DFT results

CaTiF6 (calcium fluorotitanate) [C2/m, monoclinic]
functional: HSE06
min. internuclear distance: 1.864 Å

Ir3 Zn7 [C2/m, monoclinic]
functional: r2SCAN
min. internuclear distance: 2.549 Å